{"compound": "tetragonal AgAuH6Rb2", "space_group": "I4/mmm", "method": "WC", "c13 [GPa]": 10.44, "c33 [GPa]": 31.88, "c44 [GPa]": 13.20, "Poisson's ratio ν_H in the Hill approximation": 0.205, "v_L (polycrystal) [km/s]": 2.454, "v_t (polycrystal) [km/s]": 1.495}
{"compound": "trigonal InO3Sn", "space_group": "P-31m", "method": "GGA-PBEsol", "c13 [GPa]": 56.05, "c33 [GPa]": 111.7, "c44 [GPa]": 16.02, "Poisson's ratio ν_H in the Hill approximation": 0.351, "v_L (polycrystal) [km/s]": 4.773, "v_t (polycrystal) [km/s]": 2.286}
{"compound": "tetragonal AlCo2Ta", "space_group": "P4/mmm", "method": "GGA-PBEsol", "c13 [GPa]": 163.5, "c33 [GPa]": 326.9, "c44 [GPa]": 123.9, "Poisson's ratio ν_H in the Hill approximation": 0.303, "v_L (polycrystal) [km/s]": 5.677, "v_t (polycrystal) [km/s]": 3.019}
{"compound": "tetragonal Ba2O4V", "space_group": "I4/mmm", "method": "GGA-PBEsol", "c13 [GPa]": 73.38, "c33 [GPa]": 170.2, "c44 [GPa]": 40.91, "highest spin magnetic moment among all atomic sites [Bohr magnetons]": 0.619, "Poisson's ratio ν_H in the Hill approximation": 0.293, "v_L (polycrystal) [km/s]": 5.454}
{"compound": "hexagonal CrNiSb2", "space_group": "P6_3/mmc", "system": "on the lattice of NiWSb2", "method": "r²SCAN", "c13 [GPa]": 81.84, "c33 [GPa]": 130.0, "c44 [GPa]": 63.02, "highest spin magnetic moment among all atomic sites [Bohr magnetons]": 3.521, "Poisson's ratio ν_H in the Hill approximation": 0.330, "v_L (polycrystal) [km/s]": 4.153}
{"compound": "tetragonal CoMo2Rh", "space_group": "P4/mmm", "method": "r²SCAN", "c13 [GPa]": 189.7, "c33 [GPa]": 462.8, "c44 [GPa]": 180.7, "Poisson's ratio ν_H in the Hill approximation": 0.285, "v_L (polycrystal) [km/s]": 6.607, "v_t (polycrystal) [km/s]": 3.621}
{"compound": "CrIr", "space_group": "P4/mmm", "method": "GGA-PBEsol", "c13 [GPa]": 237.8, "c33 [GPa]": 519.3, "c44 [GPa]": 243.8, "Poisson's ratio ν_H in the Hill approximation": 0.258, "v_L (polycrystal) [km/s]": 6.130, "v_t (polycrystal) [km/s]": 3.501}
{"compound": "rhombohedral As7B6Sc", "space_group": "R3", "method": "r²SCAN", "c13 [GPa]": 68.81, "c33 [GPa]": 249.2, "c44 [GPa]": 51.60, "Poisson's ratio ν_H in the Hill approximation": 0.278, "v_L (polycrystal) [km/s]": 6.259, "v_t (polycrystal) [km/s]": 3.471}
{"compound": "3R-CaGe2", "space_group": "R-3m", "method": "r²SCAN", "c13 [GPa]": 24.51, "c33 [GPa]": 124.9, "c44 [GPa]": 43.07, "Poisson's ratio ν_H in the Hill approximation": 0.186, "v_L (polycrystal) [km/s]": 5.229, "v_t (polycrystal) [km/s]": 3.247}
{"compound": "trigonal CZr2", "space_group": "P-3m1", "method": "GGA-PBEsol", "c13 [GPa]": 49.05, "c33 [GPa]": 213.0, "c44 [GPa]": 19.98, "Poisson's ratio ν_H in the Hill approximation": 0.306}
{"compound": "AgIn4I5", "space_group": "R-3m", "method": "GGA-PBEsol", "c13 [GPa]": 19.86, "c33 [GPa]": 28.93, "c44 [GPa]": 13.99, "Poisson's ratio ν_H in the Hill approximation": 0.383, "v_L (polycrystal) [km/s]": 2.311, "v_t (polycrystal) [km/s]": 1.006}
{"compound": "InGa3Al3P7", "space_group": "R3m", "method": "r²SCAN", "c13 [GPa]": 42.12, "c33 [GPa]": 175.7, "c44 [GPa]": 44.30, "Poisson's ratio ν_H in the Hill approximation": 0.253, "empirical-model Hv [GPa]": 7.618, "v_L (polycrystal) [km/s]": 6.611}
{"compound": "PS2", "space_group": "P-3m1", "system": "on the lattice of AsS2", "method": "rev-vdW-DF2", "c13 [GPa]": -0.67, "c33 [GPa]": 20.43, "c44 [GPa]": 8.37, "Poisson's ratio ν_H in the Hill approximation": 0.215, "v_L (polycrystal) [km/s]": 4.073, "v_t (polycrystal) [km/s]": 2.454}
{"compound": "VAl2", "space_group": "I4/mmm", "method": "HSE06", "remark": "not the ground state", "c13 [GPa]": 85.11, "c33 [GPa]": 165.5, "c44 [GPa]": 102.7, "highest spin magnetic moment among all atomic sites [Bohr magnetons]": 1.011, "Poisson's ratio ν_H in the Hill approximation": 0.301}
{"compound": "tetragonal B2Fe2Mg", "space_group": "I4/mmm", "method": "GGA-PBEsol", "remark": "not the ground state", "c13 [GPa]": 130.1, "c33 [GPa]": 367.3, "c44 [GPa]": 116.0, "highest spin magnetic moment among all atomic sites [Bohr magnetons]": 1.227, "Poisson's ratio ν_H in the Hill approximation": 0.313}
{"compound": "rhombohedral MgN2Ti", "space_group": "R-3m", "method": "r²SCAN", "c13 [GPa]": 75.34, "c33 [GPa]": 448.3, "c44 [GPa]": 138.2, "Poisson's ratio ν_H in the Hill approximation": 0.190, "v_L (polycrystal) [km/s]": 10.21, "v_t (polycrystal) [km/s]": 6.318}
{"compound": "CaIn2Pb", "space_group": "P4/mmm", "method": "WC", "c13 [GPa]": 31.03, "c33 [GPa]": 62.28, "c44 [GPa]": 18.40, "Poisson's ratio ν_H in the Hill approximation": 0.315, "v_L (polycrystal) [km/s]": 2.960, "v_t (polycrystal) [km/s]": 1.537}
{"compound": "tetragonal Al6Co3PtRu2", "space_group": "P4/mmm", "method": "GGA-PBEsol", "c13 [GPa]": 140.8, "c33 [GPa]": 338.2, "c44 [GPa]": 124.4, "highest spin magnetic moment among all atomic sites [Bohr magnetons]": 0.251, "Poisson's ratio ν_H in the Hill approximation": 0.283, "v_L (polycrystal) [km/s]": 6.403}
{"compound": "Li5PSe", "space_group": "P4/mmm", "method": "LDA", "c13 [GPa]": 27.90, "c33 [GPa]": 72.66, "c44 [GPa]": 51.13, "Poisson's ratio ν_H in the Hill approximation": 0.169, "v_L (polycrystal) [km/s]": 6.260, "v_t (polycrystal) [km/s]": 3.950}
{"compound": "Pt6NiBi", "space_group": "P4/mmm", "method": "GGA-PBEsol", "c13 [GPa]": 184.3, "c33 [GPa]": 265.7, "c44 [GPa]": 50.89, "highest spin magnetic moment among all atomic sites [Bohr magnetons]": 0.789, "Poisson's ratio ν_H in the Hill approximation": 0.394, "v_L (polycrystal) [km/s]": 3.873}
{"compound": "tetragonal Al2B2Mn", "space_group": "P4/mbm", "method": "GGA-PBEsol", "c13 [GPa]": 102.5, "c33 [GPa]": 345.6, "c44 [GPa]": 108.2, "highest spin magnetic moment among all atomic sites [Bohr magnetons]": 0.388, "Poisson's ratio ν_H in the Hill approximation": 0.233, "v_L (polycrystal) [km/s]": 9.152}
{"compound": "trigonal Al3Ni5", "space_group": "P3m1", "method": "r²SCAN", "c13 [GPa]": 96.94, "c33 [GPa]": 319.2, "c44 [GPa]": 56.73, "highest spin magnetic moment among all atomic sites [Bohr magnetons]": 0.852, "Poisson's ratio ν_H in the Hill approximation": 0.324, "v_L (polycrystal) [km/s]": 6.126}
{"compound": "rhombohedral AlPt", "space_group": "R-3m", "method": "GGA-PBEsol", "c13 [GPa]": 139.7, "c33 [GPa]": 394.2, "c44 [GPa]": 76.73, "Poisson's ratio ν_H in the Hill approximation": 0.354, "v_L (polycrystal) [km/s]": 4.675, "v_t (polycrystal) [km/s]": 2.224}
{"compound": "tetragonal GeMgNa2S4", "space_group": "I-42m", "method": "BLYP+D3", "c13 [GPa]": 10.90, "c33 [GPa]": 99.23, "c44 [GPa]": 7.79, "Poisson's ratio ν_H in the Hill approximation": 0.327, "v_L (polycrystal) [km/s]": 4.355, "v_t (polycrystal) [km/s]": 2.210}